{"formula": "a-SiN:H with 20 at.% H (Si₄₄N₆₂H₂₆ model)", "case": "reaction Si-H + H2O → Si-OH + H2 of one molecule with one Si-H bond, at one 1.47 Å bond picked as typical, with the attacked Si bonded to 1 H and 3 N, and the leaving H to 1 Si, in the product", "xc": "r²SCAN+rVV10", "remark": "the glass is a bond-switching model", "net atomic charge on the attacked Si (Bader) [e]": 3.13, "q_Bader(O of the molecule) [e]": -1.46}
{"formula": "amorphous InGaZnO4", "case": "Ga atom (bonded to 4 O; 3.72 Å from the defect) at an O vacancy holding one H (charge +1; as H on metal; the missing O was bonded to 1 Ga and 2 Zn; nearest metals Zn at 1.8 Å, Zn at 2.6 Å, Ga at 3.5 Å, Zn at 3.6 Å and Zn at 3.6 Å)", "xc": "HSE06 on r²SCAN geometries", "remark": "such values missed their lab check; a learned potential made the glass; includes a lasting rearrangement of the glass; the sign means little, as η is near 1", "⁷¹Ga quadrupolar coupling constant C_Q [MHz]": -6.6}
{"formula": "amorphous SiO₂ surface with 4.1 OH groups per nm²", "case": "band of the bend of OH bonded to Si (the higher in wavenumber of 2 such; one mode per cell) at the reacting site after the step O-SiHCl2* + H2O → O-SiHCl(OH)* + HCl (earlier: SiHCl3 binds at O-H and loses Cl as HCl), cell area 1.5 nm²", "xc": "PBEsol", "remark": "such values missed their lab check in r2SCAN+rVV10; one small patch, and a learned potential made the glass; the product may have lower forms", "band position (harmonic approximation) [cm⁻¹]": 1278}
{"formula": "gaseous SiFBrI2⁺", "case": "doublet, cation of: bromofluorodiiodosilane", "xc": "ωB97X-D3(BJ)", "Hirshfeld spin density on Br": 0.00, "Hirshfeld spin population on each I atom": 0.50}
{"formula": "pseudomorphic silver on hafnium (0001)", "xc": "PBEsol", "remark": "the same calculation in r2SCAN+rVV10 missed its lab check on wetting", "differential formation energy per atom of monolayer 1, unstrained bulk metal reference (wetting if negative) [eV]": -0.42, "per-atom energy of added monolayer 2 with the unstrained bulk metal as zero [eV]": 0.16, "per-atom energy of added monolayer 3 with the unstrained bulk metal as zero [eV]": 0.20, "change in surface energy on adding the first monolayer, relative to the bulk metal [J/m2]": -0.78, "Eb per atom at 1 ML vs. free atoms (positive = bound) [eV]": 3.51, "energy change per atom on swapping the first monolayer with the substrate's outermost layer [eV]": 0.88}
{"formula": "monoclinic ZrO₂", "case": "As interstitial", "xc": "r²SCAN with HSE06 band edges", "remark": "a lower state may be missing", "ZPL energy for hole capture by the -3 charge state [eV]": 3.85, "reorganisation energy λ for hole capture by a centre of charge -3 [eV]": 0.94, "mean energy of the phonons coupled to hole capture by a centre of charge -3 [meV]": 51, "Huang–Rhys factor (lower bound) for hole capture in the -3 charge state": 18.2, "classical barrier for nonradiative hole capture in charge state -3 [eV]": 2.27, "emission bandwidth at 300 K for hole capture by a center of charge -3 [eV]": 0.59}
{"formula": "H:GaP(001)-2×2", "case": "reaction SiH4(g) + H* → SiH3* + H2(g) (exchange with a surface group; the molecule's H atom bonds to the surface group's H atom, and the rest of the molecule stays on the surface) at a surface P atom, one H per dimer, 1.18 nm² cell", "xc": "rev-vdW-DF2//r²SCAN+rVV10", "remark": "not checked against measurements", "Ea from the adsorbed state [eV]": 1.36, "ETS relative to separated reactants [eV]": 1.12, "backward barrier from the adsorbed products [eV]": 0.87, "maximum uphill energy along the full pathway through desorption, from any state to any later one [eV]": 1.36}
{"formula": "amorphous oxide of In and Ga in the atomic ratio 3:1", "case": "In atom (bonded to 5 O at 2.07 to 2.23 Å), defect-free, melt-quenched sample 4", "xc": "LAK on r²SCAN geometries", "remark": "such values missed their lab check, which had only other elements; a learned potential made the glass", "nuclear quadrupole interaction constant C_Q(¹¹⁵In) [MHz]": 132}
{"formula": "aqueous [SbCl2(OH)(H2O)]", "case": "seesaw, singlet", "xc": "ωB97M-V/SMD//B3LYP-D4 with no outer waters", "q_IAO(Sb) [e]": 1.43, "mean IAO partial charge on the Cl ligands [e]": -0.51, "IAO charge on the water ligand [e]": 0.11, "OH ligand charge (IAO) [e]": -0.51, "partial charge on the most positive H atom from intrinsic atomic orbital analysis [e]": 0.429}
{"formula": "zinc-blende Si₀.₅Ge₀.₅", "case": "Hf interstitial, ordered alloy, lowest-energy configuration along the migration path", "xc": "HSE06", "remark": "not checked against measurements", "lowest eigenvalue of the elastic dipole tensor in charge state 0 (positive for lattice expansion) [eV]": 6.9, "middle principal value of the elastic dipole tensor Pij at q = 0 (positive = expands the crystal) [eV]": 8.1, "largest principal value of the elastic dipole tensor in charge state 0 (positive for lattice expansion) [eV]": 8.1}
{"formula": "[Ce(HPO₄)(H₂O)₈]⁺ cation in water", "case": "tricapped trigonal prismatic, doublet, ligand bound by 1 phosphoryl O, protonated at phosphoryl O; ligand, in any protonation state: phosphate", "xc": "B3LYP-D4/C-PCM with 12 explicit outer waters", "average Ce–O bond distance for coordinated phosphoryl groups [Å]": 2.356, "average Ce–OH₂ bond length [Å]": 2.657, "number of solute–outer water hydrogen bonds with the solute as donor": 13, "number of hydrogen bonds donated to the solute by outer-shell water molecules": 9}
{"formula": "rutile TiO₂ (221)[11̄0] symmetric tilt grain boundary", "xc": "r2SCAN", "remark": "may depend on the cell's size", "shortest O–O interatomic distance [Å]": 2.46, "shortest oxygen-titanium distance [Å]": 1.76, "shortest Ti–Ti interatomic distance [Å]": 2.76}
{"formula": "gaseous RhI", "case": "name: rhodium monoiodide", "xc": "ωB97M-V//ωB97X-D3(BJ)", "remark": "a ground state's spin is unsure", "cation relaxation energy (E_relaxed − E_neutral geometry) [eV]": 0.01}
{"formula": "gaseous SiCpH3", "case": "name: (cyclopentadienyl)silane", "xc": "PBE0-D3(BJ)//ωB97X-D3(BJ)", "remark": "not checked against measurements", "IP_vert [eV]": 8.39, "adiabatic ionization energy [eV]": 8.06}
{"formula": "peroxide state of self-trapped holes (charge +2) in amorphous In-Ga oxide with cation ratio In:Ga = 2:1", "case": "located within a few Å of an O atom contributing to the VBM, whose bonds were originally 1.88 Å to Ga and 2.09 and 2.55 Å to In", "xc": "HISS", "remark": "a learned potential made the glass; not checked against measurements, and a related check on crystals missed; a single hole may be bound too weakly; one site in one model", "effective correlation energy U [eV]": -0.72}
{"formula": "Ir(cyclo[CCH2CH2CHCHCH2CH2CH])(EtCp) adsorbed on Ir(111)", "xc": "rev-vdW-DF2", "Bader charge on the adsorbate (net) [e]": 0.01, "change in work function due to adsorption of one adsorbate per 1.61 nm² [eV]": -1.37, "wavenumber of the stiffest harmonic adsorbate mode [cm⁻¹]": 3063}
{"formula": "aqueous-phase Ge–Ge cleavage reaction of GeF₃-GeH₃ (a cluster model for Ge) with HF", "case": "explicit solvation by 3 further H2O, 1 mol dm⁻³ etchant, by an associative mechanism", "xc": "PBE0-D3(BJ)/SMD//B3LYP-D4", "remark": "this method missed its lab check; the change with temperature is unreliable; ωB97M-V's barriers for Ge and SiGe are far above those from measured etch rates", "log10 of the pseudo-first-order Eyring rate constant per bond in s⁻¹ at 80 °C and 1 mol/L etchant": -16.0}
{"formula": "baddeleyite-type HfO₂", "case": "F at the O position, ground-state structure at each charge state q", "xc": "DD-r²SCAN", "remark": "not checked against measurements", "relaxation volume ΔV_rel of the -1 charge state, Fermi energy at the valence band edge [Å3]": 5.8, "trace of the relaxation volume tensor for q = -1, EF at the CBM [Å3]": 4.6, "dΔE_f/dε for (001) in-plane biaxial strain (positive in tension), q = -1, εF = 0 at the VBM [meV/%]": -99, "dE_f/dε (uniaxial stress ∥ [100], tensile ε > 0, q = -1, EF = E_VBM) [meV/%]": -103}
{"formula": "bare TiN(100) versus amorphous Si3N4 with 4.3 NH2 and 4.3 NH per nm²", "case": "initial uptake of (2,4-dimethylpentadienyl)(ethylcyclopentadienyl)ruthenium after the inhibitor pyridine (100 Pa; a layer with a one-molecule gap in each cell wherever it stays), precursor at 10 Pa", "xc": "transition-state theory on r²SCAN+rVV10 (no better than guessing on published processes)", "remark": "this method missed its lab check on sticking probabilities; first steps on ideal surfaces, not a film's selectivity; one patch of a glass that a learned potential made; the slab has a lower form; this approach missed its lab check on selectivity; uptake on Si3N4 may be too low; uptake on TiN(100) may be too low", "lg of the uptake rate on TiN(100) relative to that on Si₃N₄, at 250 °C": -44.2, "lg of the uptake rate on TiN(100) relative to that on Si₃N₄, at 350 °C": -38.1}
{"formula": "cubic AlSb", "case": "Ta interstitial", "xc": "r²SCAN+rVV10 with HSE06 band edges", "remark": "a lower state may be missing; such peaks were too low in GaN", "free-to-bound emission peak (radiative hole capture, initial q = 0) [eV]": 0.94}
{"formula": "reaction Al(C2H5)2(dmap)* → Al(C2H5)(dmap)* + C2H5* on Al-terminated θ-CuAl2(001)", "case": "dmap: 1-dimethylamino-2-propoxide", "xc": "harmonic transition-state theory on optB88-vdW//rev-vdW-DF2", "remark": "the same calculation in rev-vdW-DF2 missed its lab check on barriers; the barrier may be far too high, as the path may not begin at the reactant's lowest pose", "decadic logarithm of the forward rate coefficient in s⁻¹ at 200 °C": 2.2, "decadic logarithm of the forward rate coefficient in s⁻¹ at 300 °C": 4.1, "decadic logarithm of the forward rate coefficient in s⁻¹ at 400 °C": 5.4, "base-10 logarithm of the per-site reverse rate constant in s⁻¹ at 300 °C and unit coverages": 2.0, "log10 of the reactive sticking coefficient at 300 °C": 0.0}
{"formula": "rock-salt MgO", "case": "complex formed by a Mg monovacancy and a Mg monovacancy, charge -2, spin 1, about D2h symmetry, nucleus: O with 6 Mg at 2.09 to 2.16 Å, 2.68 Å from the atom with the most spin, mean of 2 alike", "xc": "HSE06", "site-projected net spin of p character (PAW sphere) [electrons]": 0.091}
{"formula": "bixbyite In₂O₃", "sg": "Ia3̄", "case": "Kᵢ diffusion, path: the lowest for long-range travel, charge +1", "xc": "HSE06", "remark": "a rival form or path lies close; not checked against measurements", "minimum eigenvalue of ΔPij = Pij(saddle) − ⟨Pij(ground state)⟩, averaged over orientations, P being the elastic dipole tensor (positive for expansion) [eV]": -1.9, "intermediate principal value of the saddle-point elastic dipole tensor relative to the orientation-averaged ground state (positive = expansive) [eV]": 6.2, "largest eigenvalue of ΔPij = Pij(saddle) − ⟨Pij(ground state)⟩ averaged over orientations (positive for lattice expansion) [eV]": 6.7}
{"formula": "HF₂⁻ attack on cluster-modeled low-k organosilicate (Si(OSiH₃)₃-CH₃) in water with Si-C bond rupture", "case": "explicit solvation by 3 further H2O, 1 mol dm⁻³ etchant, by an associative mechanism", "xc": "DLPNO-CCSD(T)/CBS//B3LYP-D4 plus ωB97M-V/SMD solvation", "remark": "this method missed its lab check", "Gibbs free energy barrier at 25 °C (largest rise from the reactants or any preceding minimum) [kJ mol⁻¹]": 168.8, "log10 of the pseudo-first-order Eyring rate constant per bond in s⁻¹ at 25 °C and 1 mol/L etchant": -16.8}
{"formula": "pair of neutral O and Zn atoms in vacuum", "case": "lowest state identified, atoms colliding head-on, vs. initial relative kinetic energy", "xc": "scalar-relativistic CCSD(T)", "remark": "not checked against measurements", "turning-point distance for a collision energy of 1 eV [Å]": 1.389, "turning-point distance for a collision energy of 3 eV [Å]": 1.314, "turning-point distance for a collision energy of 10 eV [Å]": 1.175, "turning-point distance for a collision energy of 30 eV [Å]": 0.999, "turning-point distance for a collision energy of 100 eV [Å]": 0.769, "turning-point distance for a collision energy of 300 eV [Å]": 0.568}
{"formula": "pair of neutral Li and Ir atoms in vacuum", "case": "most stable electronic state found, E = 0 for the dissociated atoms", "xc": "scalar-relativistic ωB97M-V", "remark": "not checked against measurements; lacks spin-orbit coupling, which matters here", "energy relative to the separated atoms at R = 1.3 Å [eV]": 6.108, "energy relative to the separated atoms at R = 1.4 Å [eV]": 3.504, "energy relative to the separated atoms at R = 1.5 Å [eV]": 1.805, "energy relative to the separated atoms at R = 1.6 Å [eV]": 0.611, "energy relative to the separated atoms at R = 1.8 Å [eV]": -1.051, "energy relative to the separated atoms at R = 2 Å [eV]": -1.923}
{"formula": "amorphous oxide of In and Zn in the atomic ratio 1:1", "case": "O atom (neighbours Zn at 1.93 Å (which has 4 O), Zn at 1.96 Å (2 O), Zn at 1.97 Å (5 O), In at 2.12 Å (5 O); 3.06 Å from the defect) at an O vacancy (charge 0; the missing O was bonded to 1 In and 3 Zn; nearest metals Zn at 1.4 Å, Zn at 1.8 Å, Zn at 1.9 Å, In at 2.3 Å and Zn at 3.0 Å), broadening of 1 eV, energy axis shifted so the ZnO peak matches experiment", "xc": "r²SCAN with a full core hole", "remark": "not checked against measurements; a learned potential made the glass", "O K-edge XANES peak height (absolute cross section, peak 1 of 3) [Mb]": 0.82, "peak absorption cross section at the oxygen K edge (2nd peak out of 3) [Mb]": 1.02, "O K-edge absorption cross section at the 3rd of 3 peaks [Mb]": 0.40}
{"formula": "Al₂Pt", "sg": "Fm3̄m", "case": "N interstitial, NH₃/H₂ atmosphere at 1 bar per gas, in the absence of compound formation", "xc": "r2SCAN", "remark": "not checked against measurements; a lower, broken-up form of the interstitial isn't counted", "base-10 logarithm of the solid solubility of nitrogen at 100 °C in atoms per matrix atom": -23.5, "base-10 logarithm of the solid solubility of nitrogen at 400 °C in atoms per matrix atom": -12.2, "base-10 logarithm of the solid solubility of nitrogen at 800 °C in atoms per matrix atom": -6.8}
{"formula": "the gas-phase reaction Hf(MeCp)Et3 → Hf(MeCp)HEt2 + C2H4", "xc": "r²SCAN-D4//PBE0-D3(BJ)", "remark": "not checked against measurements", "ΔrH(298 K) [kJ mol⁻¹]": 120.3}
{"formula": "sapphire (Al₂O₃)", "case": "Ru at the Al position, spin magnetic moments of 1 and 0 μB in charge states 0 and -1, respectively", "xc": "HSE06", "remark": "from an extrapolated curve; such barriers missed their lab check, and real ones can be far lower", "classical activation energy for hole capture at charge -1, from the CC diagram [eV]": 2.43}
{"formula": "F-terminated Si(100)-(2×1) (one F per dimer atom)", "case": "surface F atom (bonded to Si; 0.5 Å below the adsorbate-free surface's top heavy atom) beside intact adsorbed MoO2Cl2, areal coverage of 0.85 per square nanometer", "xc": "r²SCAN+rVV10", "remark": "a bond of the surface opens", "length of the F–Si bond [Å]": 1.60}
{"formula": "HfO₂ + 12.5 at.% La + 12.5 at.% Nb (cation basis), orthorhombic Pbca, antipolar", "case": "0 GPa, Hf₂₄La₄Nb₄O₆₄ quasirandom supercell, single configuration", "xc": "HSE06 on r²SCAN+rVV10 geometries", "remark": "not checked against measurements", "computed E_gap (counting any defect levels) [eV]": 4.1}